DFT results

According to rev-vdW-DF2, the band of the O-H stretch of OH bonded to Ru (one mode per cell) at the reacting site after the step O-Ru(C5H5)* + H2O → O-Ru(OH)* + CpH (earlier: RuCp2 binds at O-H and loses Cp as CpH) on OH-terminated α-cristobalite SiO2(101) with 4.9 single Si-OH groups per nm² (1.6 nm² cell) (remark: the product may have lower forms) has a mean bond distance of the stretching bonds of 0.977 Å.